optPBE-vdW run on Zr6FeNi (space group No. 139) (remark: doubtful: it includes the strain energy of another functional's geometry) finished: E_f = -0.16 eV per atom